Calculated properties

| formula | space group | case | theory | result |
|---|---|---|---|---|
| BaMg4La | F-43m | - | BEEF-vdW | density of states within about 0.2 eV of the Fermi level 0.979 states/eV per atom |
| ordered In0.25Ga0.5Al0.25As | I-4, No. 82 | - | r2SCAN | volume 24.1 Å³ per atom |
| BaSiP2O8 | C2/m, No. 12 | -3% uniaxial deformation along [010] | PBEsol | volume 12.4 Å³ per atom |
| RuCu2 | Cmcm, No. 63 | - | LDA+SOC | density of states within about 0.4 eV of the Fermi level 0.978 states/eV per atom |